DFT results

Within r2SCAN, an O atom (bonded to 2 In and 1 Ga; 3.54 Å from the defect) at interstitial H (charge -1; as a hydroxyl; nearest metals Ga at 2.5 Å, Zn at 2.5 Å, Ga at 2.9 Å, Zn at 2.9 Å and Zn at 3.2 Å) in a-InGaZnO4 at a low density of 4.75 g/cm³ (remark: such values missed their lab check; a learned potential made the glass; metals trap two of the electrons, and in HSE06 such forms are almost never as stable as charge +1; includes a lasting rearrangement of the glass) is found to have a ¹⁷O quadrupole coupling constant (C_Q) of 4.77 MHz and a quadrupole asymmetry parameter η of 0.59.